r2SCAN+rVV10 run on a single Ir adatom on Ir(111) under 1.5% of biaxial tension finished: distance to the nearest Ir atom (at the easiest hop's saddle) = 2.39 Å, height above the clean surface's outermost atom (at the easiest hop's saddle) = 1.86 Å, Bader charge (at the easiest hop's saddle) = -0.05 e, magnitude of its Hirshfeld spin moment (at the easiest hop's saddle) = 1.32 μB
PBEsol run on lone Cu adatom on two epitaxial Ir monolayers strained to the in-plane lattice of the underlying Rh(111) (remark: the added element's arrangement is assumed) finished: distance to the nearest Ir atom (at its lowest site) = 2.49 Å, height above the clean surface's outermost atom (at its lowest site) = 1.94 Å, Bader charge (at its lowest site) = 0.27 e, magnitude of its Hirshfeld spin moment (at its lowest site) = 0.00 μB, energy in the hcp hollow less that in the fcc hollow = 0.027 eV
r2SCAN+rVV10 run on adsorbed Ir monomer on two Ir monolayers grown pseudomorphically on Ru(0001) (remark: the program warned about an electronic state; the added element's arrangement is assumed) finished: distance to the nearest Ir atom (at the easiest hop's saddle) = 2.39 Å, height above the clean surface's outermost atom (at the easiest hop's saddle) = 1.89 Å, Bader charge (at the easiest hop's saddle) = -0.02 e, magnitude of its Hirshfeld spin moment (at the easiest hop's saddle) = 1.16 μB